We ran r2SCAN+rVV10 on GdI4 [C2/m] and found that its effective mass of holes in a direction inclined at 3° to [10−1] is 1.6 m_e, its effective mass of holes in a direction inclined at 21° to [101] is 6.1 m_e and its hole eff. mass (b direction) is 26 m_e.

We ran r2SCAN+U on KUPuBr6 [P-31c] and found that its E_above_hull is 37 meV/atom and its ρ is 4.65 g/cm^3.

We ran r2SCAN+U on TiCr3Li3O8 [R-3m] and found that its maximum local spin magnetic moment μ_spin within a sphere is 2.43 μB.

When RuSc2Na3O6 [C2/m] is calculated with r2SCAN, the magnetic moment per atom is 0.08 μB/atom.

When MnCrV [P4mm] is calculated with r2SCAN, the bulk elastic modulus is 99 GPa.

When Ba4TiNb3O12 [Im-3m] is calculated with r2SCAN+U, the 2p orbital population per O atom (occupied states) is 5.0 and the occupied O 2p band centre relative to E_F is -5.43 eV.

We ran r2SCAN on Yb4Ge3Si [Pmm2] and found that its wavelength at the reflectance minimum is 580 nm and its R at the reflectance dip is 34 %.

When Zn4Ir [C2/c] is calculated with r2SCAN, the closest Zn–Zn contact distance is 2.58 Å and the Ir–Zn nearest-neighbor distance is 2.60 Å.

When ThY3Na3Te8 [R-3m] is calculated with r2SCAN+rVV10, the heat of formation is -1.53 eV/atom.

We ran r2SCAN+U on Ni3Mo2O11Se [P-1] and found that its 2p orbital population per O atom (occupied states) is 4.9 and its DOS-weighted average of E − E_VBM over occupied O 2p states is -3.31 eV.

When Pu2Ti2O5S2 [I4/mmm] is calculated with r2SCAN, the intraband plasma frequency is 0.58 eV, the root-mean-square Fermi velocity is 1.79 ×10⁵ m/s, the figure of merit ρ_0λ is 290 ×10⁻¹⁶ Ω m², the smallest principal plasma frequency is 0.07 eV, the maximum Drude plasma frequency is 0.71 eV and the electrical resistivity times electron mean free path (ρ·λ) for transport along the best axis is 195 ×10⁻¹⁶ Ω m².

We ran r2SCAN+rVV10 on the 121Sb Mössbauer spectrum of La6Si2SbTe3 [C2/m] and found that its Sb isomer shift relative to InSb is 1.13 mm/s, its Sb quadrupole interaction eQV_zz is -0.98 mm/s, its principal EFG component V_zz at the Sb site is 2.23 ×10²¹ V/m² and its EFG asymmetry (Sb) is 0.23.

We ran r2SCAN+U on VTiNaCl6 [C2/c] and found that its E_above_hull is 0.0 meV/atom and its ρ is 2.61 g/cm^3.

We ran r2SCAN on Pt2MgLi2O6 [C2/m] and found that its electron m* at 6° relative to the a axis is 1.8 m_e, its electron effective mass along b is 2.0 m_e and its electron effective mass m_e* at 6° from the (001) normal is 4.6 m_e.

We ran r2SCAN on CrWVTi [F-43m] and found that its calculated bandgap is 0.00 eV.

When Bi2O5P [C2/c] is calculated with r2SCAN, the 6s orbital population per Bi atom (occupied states) is 1.8, the DOS-weighted average of E − E_VBM over occupied Bi 6s states is -9.50 eV, the 6p orbital population per Bi atom (occupied states) is 1.6, the DOS-weighted average of E − E_VBM over occupied Bi 6p states is -3.96 eV, the 3p orbital population per P atom (occupied states) is 1.0 and the DOS-weighted average of E − E_VBM over occupied P 3p states is -6.56 eV.

When Al6Cu3Rh [P3m1] is calculated with r2SCAN, the heat of formation is -0.44 eV/atom.

We ran r2SCAN on BaCaGa [C2/m] and found that its heat of formation is -0.33 eV/atom.

When PtY2Rb2O6 [C2/m] is calculated with r2SCAN, the calculated smallest direct band-gap energy E_g,dir is 2.74 eV and the calculated band gap with SOC is 2.56 eV.

When ZnAuCa3 [C2/m] is calculated with r2SCAN, the reflectance at 450 nm is 60 %, the reflectance at 550 nm is 70 %, the reflectance at 633 nm is 72 % and the reflectance at 650 nm is 73 %.

When Fr2RbBr3 [P-3m1] is calculated with HSE06, the calculated bandgap is 5.15 eV.

We ran r2SCAN+rVV10 on AuSn3Sb2 [Immm] and found that its unscreened intraband plasma energy is 7.69 eV, its lowest principal unscreened plasma frequency is 7.33 eV, its lowest plasmon excitation energy is 13.65 eV, its plasmonic figure of merit −ε′/ε″ at 633 nm is 1.3, its opaque-surface solar absorptance α_sol is 17 % and its fraction of daylight transmitted by a 10-nm-thick film is 13 %.

When MoLa2C2 [P4_2/mnm] is calculated with r2SCAN, the bulk elastic modulus is 114 GPa.

We ran r2SCAN on Ga10CuLa3 [Pmmm] and found that its average volume per atom is 20.8 Å³ per atom.